## zinc-blende GaAs, vacancy–Be complex (V(Ga)–Be(Ga)), net magnetization 3 μB (q = -1), 2 μB (q = -2), metastable geometry for q = -1
HSE06 + one-dimensional multiphonon theory results
remark: the spin is unsure; the pair isn't bound at some charges; from an extrapolated curve; such values missed their lab check badly, and real capture can be far faster
hole trapping cross-section at 150 K, direct multiphonon mechanism, trap charge -2 before capture: 1e-14 cm²